Simulation summary

| Crystal | Symmetry | Method | States at the Fermi level [per eV per atom] |
|---|---|---|---|
| Ca$_4$AuBi$_2$ | R$\bar{3}$m, no. 166 | r2SCAN+rVV10 | 0.50 |
| Y$_{10}$FeAl$_3$ | P6$_3$/mmc, no. 194 | r²SCAN | 0.74 |
| SrNi$_3$Ge$_2$ | C2/m, no. 12 | r²SCAN | 0.68 |
| LaZn$_2$Ga | Amm2, no. 38 | r²SCAN | 0.34 |
| Zr$_6$Ir$_2$N | P2$_1$/c, no. 14 | r²SCAN | 0.73 |
| TaGa2 | Cmcm | r²SCAN | 0.32 |
| Zr2Co | Pnma | r²SCAN | 0.77 |
| TaFe$_2$B | Cmcm, no. 63 | r²SCAN | 0.55 |
| PtAu$_2$Zn$_3$ | P4/mmm, no. 123 | r²SCAN | 0.29 |
| Nb$_5$VRu$_4$ | C2/m, no. 12 | r²SCAN | 0.65 |
| Sr$_3$Au$_4$ | R$\bar{3}$, no. 148 | r²SCAN | 0.41 |
| BaTiRuP$_2$ | I$\bar{4}$m2, no. 119 | r²SCAN | 0.51 |